When RhZr3O (Pnma, no. 62) (spin-unpolarized) is calculated with r2SCAN, the formation energy per atom is -1.55 eV/atom.